Simulation summary

compound & space group & functional & least pitch of two waveguides at 532 nm [nm] \\
\hline
gallium aluminum nitride Ga2AlN3 & Imm2, #44 & MPB, on r2SCAN with the gap of HSE06 & 788 \\